Crystal; Theory; Huang–Rhys parameter S; Linear Stark shift dipole moment [D]; Triplet-state energy [eV]
hBN with C on B(-1,-1) B(-1,-2) N(-1,-2) N(-1,0) at (+2, +2)% strain; PBE; 3.06; 18.2; 1.31